DFT results

trigonal GaInNAs (space group P3m1); PBEsol; cell parameter a 3.745 angstrom; cell length c 12.45 angstrom; mass per unit volume 6.005 g cm⁻³; average nearest-neighbor distance ⟨d_NN⟩ 2.193 angstrom; minimum distance from As to its nearest neighbors 2.362 angstrom; d_max from As to its first coordination shell 2.671 angstrom
orthorhombic MoGeSi (space group Fdd2); r²SCAN; cell parameter a 4.692 angstrom; length of lattice vector b 8.774 angstrom; cell length c 8.293 angstrom; mass per unit volume 7.653 g cm⁻³; average nearest-neighbor distance ⟨d_NN⟩ 2.571 angstrom
tetragonal OsCoLiO4 (space group P4122); PBE+U; cell parameter a 6.022 angstrom; cell length c 8.477 angstrom
orthorhombic Ce2SiGe (space group Pmn21); LDA; cell parameter a 3.863 angstrom; length of lattice vector b 8.155 angstrom; cell length c 5.682 angstrom; mass per unit volume 7.068 g cm⁻³; average nearest-neighbor distance ⟨d_NN⟩ 2.751 angstrom
orthorhombic perovskite MgGeO3, uniaxial strain ∥ [001]: +1.5%; PBEsol; cell parameter a 5.126 angstrom; length of lattice vector b 7.226 angstrom; cell length c 5.037 angstrom; mass per unit volume 5.160 g cm⁻³; average nearest-neighbor distance ⟨d_NN⟩ 1.929 angstrom; minimum distance from Ge to its nearest neighbors 1.889 angstrom; vs observed: unstrained MgGeO3 (ilmenite, R-3): density 4.97 g/cm³
monoclinic PdPtGeSi (space group P21/m), biaxial ε_∥ = +0.5%, (001) plane; PBE; cell parameter a 5.772 angstrom; length of lattice vector b 3.631 angstrom; cell length c 6.138 angstrom; mass per unit volume 10.38 g cm⁻³; average nearest-neighbor distance ⟨d_NN⟩ 2.470 angstrom; minimum distance from Ge to its nearest neighbors 2.551 angstrom
α-NiS (space group P63/mmc); PBEsol; cell parameter a 3.406 angstrom; cell length c 5.075 angstrom; mass per unit volume 5.912 g cm⁻³; average nearest-neighbor distance ⟨d_NN⟩ 2.340 angstrom; minimum distance from Ni to its nearest neighbors 2.340 angstrom; d_max from Ni to its first coordination shell 2.538 angstrom; vs observed: a = 3.437, c = 5.35 Å (B8_1 (NiAs type)), density 5.5 g/cm³ (NiAs type)
cubic Sn3N4 (space group I-43d); PBE; cell parameter a 7.538 angstrom; mass per unit volume 6.391 g cm⁻³; average nearest-neighbor distance ⟨d_NN⟩ 2.075 angstrom; shortest Sn nearest-neighbor distance 2.075 angstrom; vs observed: Sn3N4 (γ, spinel, Fd-3m): density 7.42 g/cm³
tetragonal BiOCl, at 4 gigapascals; PBE+D3(BJ); cell parameter a 3.871 angstrom; cell length c 7.051 angstrom; mass per unit volume 8.186 g cm⁻³; average nearest-neighbor distance ⟨d_NN⟩ 2.549 angstrom; minimum distance from O to its nearest neighbors 2.314 angstrom; d_max from O to its first coordination shell 2.314 angstrom; vs observed: BiOCl (P4/nmm) at ambient pressure: density 7.72 g/cm³ (288 K); BiOCl (tetragonal, P4/nmm) at ambient pressure: a = 3.883, c = 7.347 Å
SnSeN2S (space group I-4m2), -1% uniaxial strain along [110]; PBEsol; cell parameter a 3.547 angstrom; cell length c 12.21 angstrom; mass per unit volume 5.572 g cm⁻³; average nearest-neighbor distance ⟨d_NN⟩ 2.102 angstrom; minimum distance from S to its nearest neighbors 2.489 angstrom; d_max from S to its first coordination shell 2.526 angstrom
tetragonal SnZrCa2O6 (space group P4/mmm), at 2.5 gigapascals; PBE; cell parameter a 4.082 angstrom; cell length c 8.099 angstrom; mass per unit volume 4.750 g cm⁻³; average nearest-neighbor distance ⟨d_NN⟩ 2.190 angstrom; minimum distance from Sn to its nearest neighbors 2.001 angstrom; d_max from Sn to its first coordination shell 2.041 angstrom
tetragonal SnTiSr2O6 (space group I4/m), at 6 gigapascals; PBE; cell parameter a 5.580 angstrom; cell length c 8.039 angstrom; mass per unit volume 5.809 g cm⁻³; average nearest-neighbor distance ⟨d_NN⟩ 2.091 angstrom; minimum distance from Ti to its nearest neighbors 1.954 angstrom; d_max from Ti to its first coordination shell 1.961 angstrom
GeSiO4 (space group C2221), +0.5% biaxial strain in the (010) plane; PBEsol; cell parameter a 7.100 angstrom; length of lattice vector b 7.062 angstrom; cell length c 7.042 angstrom; mass per unit volume 3.098 g cm⁻³; average nearest-neighbor distance ⟨d_NN⟩ 1.648 angstrom; minimum distance from Si to its nearest neighbors 1.628 angstrom
Ta2Nb3C5 (space group Immm); r²SCAN; cell parameter a 3.162 angstrom; length of lattice vector b 4.481 angstrom; cell length c 15.82 angstrom; mass per unit volume 10.38 g cm⁻³; average nearest-neighbor distance ⟨d_NN⟩ 2.232 angstrom; minimum distance from Ta to its nearest neighbors 2.221 angstrom
monoclinic AlEu2Si (space group C2/c); PBE+U; cell parameter a 12.80 angstrom; length of lattice vector b 6.497 angstrom; cell length c 12.02 angstrom; ∠(a, c) of the conventional cell 118.1 degrees
tetragonal Ti2HfSr3O9 (space group P4/mmm); PBE; cell parameter a 4.025 angstrom; cell length c 11.98 angstrom; mass per unit volume 5.828 g cm⁻³; average nearest-neighbor distance ⟨d_NN⟩ 2.143 angstrom
wurtzite InN (space group P63mc), at 0.5 GPa; PBE; cell parameter a 3.580 angstrom; cell length c 5.788 angstrom; mass per unit volume 6.661 g cm⁻³; average nearest-neighbor distance ⟨d_NN⟩ 2.183 angstrom; average of the 4 shortest interatomic distances from the N site 2.185 angstrom; vs observed: InN (P63mc) at ambient pressure: a = 3.533, c = 5.693 Å (300 K), density 6.88 g/cm³
triclinic H2TeO3 (space group P1); PBEsol; cell parameter a 4.619 angstrom; length of lattice vector b 5.052 angstrom; cell length c 5.942 angstrom; mass per unit volume 4.477 g cm⁻³; average nearest-neighbor distance ⟨d_NN⟩ 1.249 angstrom; minimum distance from H to its nearest neighbors 1.024 angstrom; vs observed: H2TeO3 (phase not stated): density 3 g/cm³ (298 K)
h-BN; rev-vdW-DF2; cell parameter a 2.513 angstrom; cell length c 6.568 angstrom; mass per unit volume 2.295 g cm⁻³; average nearest-neighbor distance ⟨d_NN⟩ 1.451 angstrom; minimum distance from B to its nearest neighbors 1.451 angstrom; d_max from B to its first coordination shell 1.451 angstrom; vs observed: a = 2.504, c = 6.66 Å (hexagonal (h-BN)), density 2.29 g/cm³ (hexagonal)
trigonal Al4Se3S (space group P3m1); PBE+D3(BJ); cell parameter a 3.684 angstrom; cell length c 16.12 angstrom; mass per unit volume 3.303 g cm⁻³; average nearest-neighbor distance ⟨d_NN⟩ 2.418 angstrom; minimum distance from Al to its nearest neighbors 2.351 angstrom; d_max from Al to its first coordination shell 2.566 angstrom
orthorhombic Cr4LiNa2O8 (space group Pmmn); PBE+U; cell parameter a 3.005 angstrom; length of lattice vector b 10.82 angstrom; cell length c 10.23 angstrom
monoclinic W2ZnMgO8 (space group P2), biaxial ε_∥ = -1%, (001) plane; PBE; cell parameter a 4.691 angstrom; length of lattice vector b 5.723 angstrom; cell length c 5.019 angstrom; mass per unit volume 7.215 g cm⁻³; average nearest-neighbor distance ⟨d_NN⟩ 1.891 angstrom; minimum distance from Mg to its nearest neighbors 2.078 angstrom
monoclinic Co3PtGe2Si2 (space group Pm), uniaxial strain ∥ [001]: +1%; r²SCAN; cell parameter a 5.281 angstrom; length of lattice vector b 3.258 angstrom; cell length c 6.085 angstrom; mass per unit volume 9.095 g cm⁻³; average nearest-neighbor distance ⟨d_NN⟩ 2.324 angstrom; minimum distance from Co to its nearest neighbors 2.236 angstrom
ZnCdIn4O8 (space group F-43m); PBE; cell parameter a 9.174 angstrom; mass per unit volume 6.581 g cm⁻³; average nearest-neighbor distance ⟨d_NN⟩ 2.152 angstrom
rhombohedral Ge2SiN4 (space group R3m), biaxial ε_∥ = +1.5%, (0001) plane; PBE; cell parameter a 5.843 angstrom; cell length c 14.03 angstrom; mass per unit volume 5.508 g cm⁻³; average nearest-neighbor distance ⟨d_NN⟩ 1.898 angstrom; minimum distance from Si to its nearest neighbors 1.799 angstrom; d_max from Si to its first coordination shell 1.973 angstrom
trigonal AlCuAg2 (space group P3m1); PBEsol; cell parameter a 2.830 angstrom; cell length c 8.670 angstrom; mass per unit volume 8.457 g cm⁻³; average nearest-neighbor distance ⟨d_NN⟩ 2.620 angstrom; minimum distance from Cu to its nearest neighbors 2.520 angstrom; d_max from Cu to its first coordination shell 2.830 angstrom
rhombohedral Fe3SO6 (space group R3), at 5 gigapascals; r²SCAN; cell parameter a 5.147 angstrom; cell length c 14.48 angstrom; mass per unit volume 4.431 g cm⁻³; average nearest-neighbor distance ⟨d_NN⟩ 1.755 angstrom; minimum distance from Fe to its nearest neighbors 1.813 angstrom; d_max from Fe to its first coordination shell 2.106 angstrom
trigonal Al2Ga3InAs6 (space group P3m1), biaxial ε_∥ = +1%, (11-20) plane; r²SCAN; cell parameter a 4.071 angstrom; cell length c 20.26 angstrom; mass per unit volume 4.763 g cm⁻³; average nearest-neighbor distance ⟨d_NN⟩ 2.484 angstrom; minimum distance from In to its nearest neighbors 2.573 angstrom; d_max from In to its first coordination shell 2.659 angstrom
trigonal SnSi2CGe2 (space group P3m1), biaxial ε_∥ = -2%, (0001) plane; r²SCAN; cell parameter a 3.724 angstrom; cell length c 9.402 angstrom; mass per unit volume 4.884 g cm⁻³; average nearest-neighbor distance ⟨d_NN⟩ 2.170 angstrom; minimum distance from Ge to its nearest neighbors 2.323 angstrom; d_max from Ge to its first coordination shell 2.639 angstrom
orthorhombic MnNbBC (space group Pnma); PBE; cell parameter a 6.333 angstrom; length of lattice vector b 2.842 angstrom; cell length c 8.442 angstrom
rhombohedral PbSiCSn (space group R3m), at 3 gigapascals; rev-vdW-DF2; cell parameter a 3.274 angstrom; cell length c 51.60 angstrom; mass per unit volume 7.613 g cm⁻³; average nearest-neighbor distance ⟨d_NN⟩ 2.361 angstrom; minimum distance from Si to its nearest neighbors 1.827 angstrom; d_max from Si to its first coordination shell 1.971 angstrom
rhombohedral Sb2S3 (space group R-3m); PBE+D3(BJ); cell parameter a 3.878 angstrom; cell length c 27.18 angstrom; mass per unit volume 4.780 g cm⁻³; average nearest-neighbor distance ⟨d_NN⟩ 2.705 angstrom; minimum distance from Sb to its nearest neighbors 2.664 angstrom; d_max from Sb to its first coordination shell 2.868 angstrom; vs observed: Sb2S3 (stibnite, Pnma): density 4.56 g/cm³